Calculated properties

## IrAlO4 (I41md), +1% uniaxial strain along [110]
DFT-PBEsol results
N(E) within ~0.4 eV of EF: 0.341 states/eV per atom
ΔE vs. the undeformed cell: 0.443 meV per atom
uniaxial stress σ (positive in tension): 1.603 GPa

## RbKMnF6 (F-43m), spins up-up-down-down
WC results
net spin moment: 0.00 μB per atom

## zinc monoselenide (ZnSe) (P63mc), on the lattice of ZnS
GW (G₀W₀@PBE) results
calculated Eg^dir: 2.971 eV
experiment: unstrained ZnSe (F-43m): band gap = 2.7 eV (bulk)

## rocksaline MgWN2, -1% biaxial strain in the (0001) plane
DFT-r2SCAN results
calculated Eg^dir: 1.928 eV

## K2HgGeSe4 (I-42m)
DFT-HSE06 results
atomic volume: 28.6 Å^3/atom

## NiGaSn2O6 (R3)
CHGNet 0.3.0 (machine-learned potential) results
elastic stiffness coefficient c44: 39.49 GPa
polycrystalline Poisson's ratio ν (Hill average): 0.351
polycrystalline P-wave velocity: 4.970 km/s
isotropic aggregate VS: 2.383 km/s
Debye temperature from elastic wave velocities: 351.4 K

## Sr2ZrTaO6 (Fm-3m), -1% uniaxial strain along [110]
DFT-r2SCAN results
atomic volume: 13.6 Å^3/atom

## Pt6PbAl (P4/mmm)
DFT-PBEsol results
atomic volume: 15.7 Å^3/atom